Q: What does LDA give for 2D Ge2STe (SnS prototype), top Ge+S, bottom Ge+Te (in a form with the polar displacement turned along the zigzag axis, on the polar form's lattice) (remark: not checked against measurements; the gap closes away from the polar form, so it's sensitive to the k-mesh)?
A: The ΔE vs. the polar structure is 92.03 meV per 4-atom cell.

Q: What does r2SCAN with half a core hole give for an O atom (neighbours Ga at 1.85 Å (which has 4 O), Ga at 1.91 Å (4 O), In at 2.29 Å (5 O); 1.82 Å from the defect) at an O vacancy (charge +2; the missing O was bonded to 1 In, 2 Ga and 1 Zn; nearest metals Ga at 1.9 Å, Ga at 2.2 Å, Zn at 2.3 Å, In at 2.7 Å and Ga at 3.0 Å) in amorphous In-Ga-Zn-O (In:Ga:Zn = 2:3:1) (1 eV broadening, energy scale calibrated to ZnO's measured peak) (remark: such values missed their lab check; a learned potential made the glass)?
A: The E_onset (O K-edge, σ = 0.25 Mb) is 532.06 eV, the center of gravity of the O K-edge absorption from 528 to 548 eV is 538.80 eV, the energy of the 1st of 5 peaks in the oxygen K-edge X-ray absorption spectrum is 534.4 eV, the position of the 2nd of 5 oxygen K-edge absorption peaks is 537.2 eV, the O K-edge absorption peak energy (3rd of 5 peaks) is 539.8 eV and the energy of the 4th of 5 peaks in the oxygen K-edge X-ray absorption spectrum is 543.7 eV.

Task: estimate the r2SCAN+rVV10 result for a C atom (in C3H9O4Si; bonded to 3 H and O) of the adsorbed product of the step O-SiHMe(OEt)* + O3 → O-SiH(OEt)(OOOMe)* (earlier: SiHMe(OEt)2 binds at O-H and loses OEt as EtOH) on α-cristobalite SiO2 (101) with silanol number αOH = 4.9 nm⁻² (single silanols) (coverage 0.61 per nm²) (remark: the product may have lower forms).
Answer: r(C-H) 1.09 Å, r(C-O) 1.43 Å and z − z(top heavy atom of the adsorbate-free surface) 1.7 Å

Task: estimate the harmonic transition-state theory on r2SCAN+rVV10//rev-vdW-DF2 result for the surface reaction CH3CH2I* → CH3CHI* + H* over Ru(0001) at a chd coverage of 1.9 per nm² (1.59 nm² cell, chd: 1,3-cyclohexadiene) (remark: the same calculation in rev-vdW-DF2 missed its lab check on clean surfaces' barriers; any barrier to entering the layer is left out; only an estimate, as no saddle converged; further bonds break past the saddle).
Answer: log10 of the probability of reaction per impinging gas molecule at 300 °C, provided the layer does not block it -3.8